DFT results

Formula & Space group & Case & Theory & Result & lab value \\
\hline
GaMgNi2 & P4/mmm & - & r²SCAN & θD^el 406.6 K & - \\
magnesium telluride (MgTe) & F-43m & +2.4% uniaxial strain along [110] & r²SCAN & calculated density 3.715 g/cm^3; mean distance to the closest neighbouring atom 2.799 angstrom; shortest Te nearest-neighbour distance 2.799 angstrom; distance from Te to its farthest first-shell neighbor 2.811 angstrom; mean lateral strain ε_lat -0.816 % & unstrained MgTe (wurtzite, P63mc): density = 3.85 g/cm³ \\
Sc2Te & I4/mmm & -3% biaxial strain in the (001) plane & r²SCAN & lowest zone-centre optic mode frequency (negative when imaginary) 93.25 cm^-1 & - \\
strontium orthosilicate (Sr2SiO4) & I4/mmm & - & rigid-ion Morse (force field) & lowest zone-centre optic mode frequency (negative when imaginary) 130.2 cm^-1 & - \\